Calculations on fourfold-coordinated vacancy adjacent to Sn in HfO2 at Δμ(O) = −2 eV with VASP (PBEsol, Makov-Payne) yield a first-electron trap depth of 2.02 eV, an optical trap depth of the first electron of 3.41 eV and a correlation energy (U) of -0.494 eV.